Computed values

At the HSE06 ΔSCF on r²SCAN geometries level, F on O's site next to F on O's site in α-quartz SiO2 in P3221 (charge 0, atom: F with 1 Si at 1.60 Å, part of the defect) (remark: such values missed their lab check, which had only other elements) shows a F 1s core-level binding energy shift relative to substitutional F on the O site in charge state +1 of -4.53 eV.
According to RPBE ΔSCF on r²SCAN+rVV10 geometries, an F atom (bonded to Ti of the surface) of reacted ClF3 (split into Cl (on Ti), 2 × F (on Ti) and HF (with H from the slab, with no bond to the surface)) on (111) face of TiN with a full O adlayer, one-third H-capped, occupying the positions of the missing next N layer (surface concentration Γ = 1.08 nm⁻²) (remark: not checked against measurements; an idealized termination; other products may be lower) has a F 1s core-electron binding energy (CEBE) shift, with the work function of the surface without adsorbate added, vs. the mean CEBE of the inequivalent F atoms attached to Cl in an isolated ClF3 molecule of -5.87 eV.
At the HSE06 ΔSCF on r²SCAN+rVV10 geometries level, an F atom (in C4F6; bonded to C; F-C 1.37 Å; one of 3 alike) of reacted hexafluorobutadiene (inserted into a surface Ge-Si bond) on H-terminated Si0.5Ge0.5(100)-(2×1) (one H per dimer atom) (surface concentration Γ = 0.82 nm⁻²) (remark: not checked against measurements; one random arrangement of the alloy; other products may be lower) shows a F 1s core-level binding energy shift ΔE_B referenced to F in the 1.31 Å F–C bond of the free C4F6 molecule of -3.49 eV.
At the r²SCAN ΔSCF on r²SCAN+rVV10 geometries level, an F atom (bonded to Al of the surface) of reacted NF3 (split into N (on Al and Ni) and 3 × F (on Al)) on clean NiAl(110) (surface concentration Γ = 1.08 nm⁻²) (remark: not checked against measurements; other products may be lower) shows a F 1s binding energy shift relative to F bonded to N in gas-phase NF3 (work function of the adsorbate-free surface added) of -6.49 eV, a F 1s BE shift, initial-state part (adsorbate-free surface WF added, reference: F bonded to N in gas-phase NF3) of -3.95 eV and a core-hole screening part of the F 1s CLS relative to F bonded to N in an isolated NF3 molecule, with the pre-adsorption surface work function added to the binding energy of -2.54 eV.
At the RPBE ΔSCF on r²SCAN+rVV10 geometries level, an F atom (in CF; bonded to C) of reacted CF3 (split into CF (on Ru) and 2 × F (on Al and Ru)) on clean RuAl(110) (surface concentration Γ = 1.00 nm⁻²) (remark: not checked against measurements; other products may be lower) shows a F 1s binding energy shift relative to F bonded to H in gas-phase HF (work function of the adsorbate-free surface added) of -1.99 eV.
According to HSE06 ΔSCF on r²SCAN geometries, F at an interstitial site paired with H at an interstitial site in monoclinic HfO2 (charge 0, atom: F with 3 Hf at 2.11 to 2.46 Å and 6 O at 2.24 to 2.57 Å, part of the defect) (remark: such values missed their lab check, which had only other elements) has a F 1s core-level binding energy shift relative to substitutional F on the O site in charge state +1 of -1.91 eV.
At the HSE06 ΔSCF on r²SCAN+rVV10 geometries level, an F atom (bonded to Si of the surface; one of 2 alike) of reacted F2 (split into 2 × F (on Si)) on bare Si(100), with buckled dimers (p(2×2)) (coverage 0.85 per nm²) (remark: not checked against measurements; other products may be lower) shows a F 1s XPS chemical shift referenced to the F-bonded F atom of gas-phase F2 of -6.44 eV.
According to PBEsol ΔSCF on r²SCAN+rVV10 geometries, an F atom (in C4F5; bonded to C; F-C 1.37 Å; one of 3 alike) of reacted hexafluorobutadiene (split into C4F5 (on N) and F (on Si)) on amorphous Si3N4 with 4.3 NH2 and 4.3 NH per nm² (coverage 0.86 per nm²) (remark: not checked against measurements; one small patch, and a learned potential made the glass; the surface is metastable, as it has a lower form; other products may be lower; less sure, as electrons probably drifted into a level that the hole pulls down) has a F 1s core-level binding energy shift ΔE_B referenced to F in the 1.35 Å F–C bond of the free C4F6 molecule of -2.75 eV.
According to PBEsol ΔSCF on r²SCAN+rVV10 geometries, an F atom (bonded to Mo, and to 2 Mo of the surface; one of 2 alike) of intact adsorbed MoF6 on Mo(110) slab with a p(2×1) array of O adatoms in threefold-coordinated hollows (½ monolayer) (surface concentration Γ = 0.89 nm⁻²) (remark: not checked against measurements; partly dissociated, with a bond stretched by over 18%; at best metastable, as a reacted form is lower; a bond of the surface opens) has a F 1s binding energy shift relative to F bonded to Mo in gas-phase MoF6 (work function of the adsorbate-free surface added) of -3.17 eV.
At the r²SCAN ΔSCF on r²SCAN+rVV10 geometries level, an F atom (bonded to Si of the surface) of reacted WF6 (split into F5W (on Si) and F (on Si)) on clean NiSi(010) surface (indexed in Pnma with b as the shortest axis) (surface concentration Γ = 0.89 nm⁻²) (remark: not checked against measurements; the thin slab distorts; the surface is metastable, as it has a lower form; other products may be lower) shows a F 1s binding energy shift relative to F bonded to W in gas-phase WF6 (work function of the adsorbate-free surface added) of -3.69 eV, a F 1s BE shift, initial-state part (adsorbate-free surface WF added, reference: F bonded to W in gas-phase WF6) of -1.66 eV and a core-hole screening part of the F 1s CLS relative to F bonded to W in an isolated WF6 molecule, with the pre-adsorption surface work function added to the binding energy of -2.03 eV.
According to HSE06 ΔSCF on r²SCAN geometries, substitutional F on the O site paired with H at an interstitial site in baddeleyite (ZrO2) (charge 0, on the O site with 3 Zr at 2.05 to 2.16 Å, atom: F with 3 Zr at 2.17 to 2.31 Å and 6 O at 2.54 to 2.81 Å, part of the defect) (remark: such values missed their lab check, which had only other elements) has a F 1s core-level binding energy shift relative to substitutional F on the O site in charge state +1 of -0.56 eV.
According to r²SCAN ΔSCF on r²SCAN+rVV10 geometries, an F atom (bonded to N; one of 3 alike) of intact adsorbed NF3 on Ru(0001)-(2×2) with 0.25 ML of O in hcp sites (surface concentration Γ = 0.99 nm⁻²) (remark: not checked against measurements; at best metastable, as a reacted form is lower) has a F 1s binding energy shift relative to F bonded to N in gas-phase NF3 (work function of the adsorbate-free surface added) of -3.37 eV, a F 1s BE shift, initial-state part (adsorbate-free surface WF added, reference: F bonded to N in gas-phase NF3) of 0.80 eV and a core-hole screening part of the F 1s CLS relative to F bonded to N in an isolated NF3 molecule, with the pre-adsorption surface work function added to the binding energy of -4.17 eV.
At the r²SCAN ΔSCF on r²SCAN+rVV10 geometries level, an F atom (bonded to C, and to Al of the surface) of intact adsorbed CHF3 on Al2O3(0001) (α phase, clean surface) (surface concentration Γ = 0.73 nm⁻²) (remark: not checked against measurements) shows a F 1s CLS vs. C-bonded F in gas-phase CHF3 of -0.42 eV, a F 1s binding-energy shift excluding final-state relaxation, relative to F bound to C in gaseous CHF3 of 1.30 eV and a screening contribution to the F 1s binding energy shift with respect to F bound to C in gaseous CHF3 of -1.72 eV.
At the r²SCAN ΔSCF on r²SCAN+rVV10 geometries level, an F atom (bonded to Ti of the surface; one of 3 alike) of reacted ClF3 (split into Cl (on Ti) and 3 × F (on Ti)) on clean C54-TiSi2(001) (surface concentration Γ = 0.64 nm⁻²) (remark: not checked against measurements; the thin slab distorts; the surface is metastable, as it has a lower form; other products may be lower) shows a F 1s core-electron binding energy (CEBE) shift, with the work function of the surface without adsorbate added, vs. the mean CEBE of the inequivalent F atoms attached to Cl in an isolated ClF3 molecule of -5.71 eV, an initial-state part of the F 1s shift (relative to F bonded to Cl in gaseous ClF3, the mean over its unlike such atoms, after adding the adsorbate-free surface's work function) of -2.87 eV and a final-state (screening) part of the F 1s shift (relative to F bonded to Cl in gaseous ClF3, the mean over its unlike such atoms, after adding the adsorbate-free surface's work function) of -2.84 eV.
At the RPBE ΔSCF on r²SCAN+rVV10 geometries level, an F atom (bonded to C, and to Ir of the surface) of intact adsorbed hexafluorobutadiene on Ir(111), with a quarter layer of O in fcc hollows (2×2) (coverage 0.98 per nm²) (remark: not checked against measurements; at best metastable, as a reacted form is lower; a bond of the surface opens) shows a F 1s BE shift (adsorbate-free surface's work function added, ref. C-bound F in C4F6 gas, 1.31 Å from its non-H neighbor) of -4.27 eV.
At the PBEsol ΔSCF on r²SCAN+rVV10 geometries level, an F atom (bonded to W, and to In of the surface; one of 2 alike) of intact adsorbed WF6 on OH-terminated amorphous InGaZnO4 (6.9 OH nm⁻²) (surface concentration Γ = 0.86 nm⁻²) (remark: not checked against measurements; one small patch, and a learned potential made the glass; the surface is metastable, as it has a lower form; a bond of the surface opens) shows a F 1s CLS vs. W-bonded F in gas-phase WF6 of -3.67 eV.
According to HSE06 ΔSCF on r²SCAN geometries, substitutional B on the C site paired with substitutional F on the C site in 4H-SiC (4H polytype, charge 0, on the C site with 4 Si at 1.89 Å, atom: F with 2 Si at 1.78 to 1.79 Å, part of the defect) (remark: such values missed their lab check, which had only other elements) has a F 1s core-level binding energy shift relative to substitutional F on the C site in charge state +1 of -0.35 eV.
According to r²SCAN ΔSCF on r²SCAN+rVV10 geometries, an F atom (in F4Mo; bonded to Mo) of reacted MoF6 (split into F4Mo (on W) and 2 × F (on W)) on clean W(110) (surface concentration Γ = 0.88 nm⁻²) (remark: not checked against measurements; other products may be lower) has a F 1s binding energy shift relative to F bonded to Mo in gas-phase MoF6 (work function of the adsorbate-free surface added) of -4.73 eV, a F 1s BE shift, initial-state part (adsorbate-free surface WF added, reference: F bonded to Mo in gas-phase MoF6) of -1.78 eV and a core-hole screening part of the F 1s CLS relative to F bonded to Mo in an isolated MoF6 molecule, with the pre-adsorption surface work function added to the binding energy of -2.95 eV.
According to PBEsol ΔSCF on r²SCAN geometries, substitutional F on the O site paired with an O vacancy in wurtzite ZnO (charge +1, atom: F with 4 Zn at 2.14 to 2.32 Å, part of the defect) (remark: such values missed their lab check, which had only other elements) has a F 1s core-level binding energy shift relative to substitutional F on the O site in charge state +1 of -0.17 eV.
At the HSE06 ΔSCF on r²SCAN geometries level, substitutional F on the O site paired with substitutional F on the O site in sinoite (Si2N2O) (charge 0, atom: F with 2 Si at 1.76 to 1.81 Å, part of the defect) (remark: such values missed their lab check, which had only other elements) shows a F 1s core-level binding energy shift relative to substitutional F on the O site in charge state +1 of -0.76 eV.
At the r²SCAN ΔSCF level, substitutional B on the Ga site paired with substitutional F on the N site in wurtzite GaN in P6_3mc, hexagonal (charge 0, atom: F with 1 B at 1.44 Å, part of the defect) (remark: such values missed their lab check, which had only other elements) shows a F 1s core-level binding energy shift relative to substitutional F on the N site in charge state +2 of -1.49 eV, an initial-state contribution to the F 1s core-level shift relative to substitutional F on the N site in charge state +2 of -1.99 eV and a final-state component of the F 1s CLS (vs. F_N with q = +2) of 0.50 eV.
At the HSE06 ΔSCF on r²SCAN geometries level, F at an interstitial site in alpha-Ge (at the measured lattice, charge +1, atom: F with 2 Ge at 1.90 Å, part of the defect) (remark: such values missed their lab check, which had only other elements; one k-point can split like atoms by about 0.3 eV) shows a ΔE_B(F 1s) relative to F_i (q = -1) of 3.99 eV.
At the PBEsol ΔSCF on r²SCAN+rVV10 geometries level, an F atom (bonded to Ti of the surface) of reacted MoF6 (split into F5Mo (on O and Ti) and F (on Ti)) on bare anatase TiO2(101) (coverage 0.86 per nm²) (remark: not checked against measurements; other products may be lower) shows a F 1s CLS vs. Mo-bonded F in gas-phase MoF6 of -3.66 eV.
According to HSE06 ΔSCF on r²SCAN geometries, substitutional F on the O site paired with H at an interstitial site in wurtzite BeO in P6_3mc, hexagonal (charge 0, atom: F with 2 Be at 1.55 to 1.56 Å, part of the defect) (remark: such values missed their lab check, which had only other elements) has a F 1s core-level binding energy shift relative to substitutional F on the O site in charge state +1 of -2.13 eV.